rev-vdW-DF2 run on WSeTe (space group P6̄m2) finished: a = 3.415 angstrom, unit-cell parameter c = 13.62 angstrom, crystallographic density D_x = 9.430 g/cm3, ⟨d_NN⟩ = 2.644 angstrom
vdW-DF-cx run on ScInO₃ (space group C2/m), fixed GaInO₃ cell finished: electron effective mass m* = 0.42 m_0
HSE06@PBE run on SnGe₃SSe₃ (space group Pm), uniaxial strain ∥ [010]: +3.6%, transverse dimensions constant finished: calculated E_g (direct) = 1.329 eV
PBE run on VMn₂Sn (space group Ama2) (remark: doubtful) finished: V/N = 14.6 Å3/atom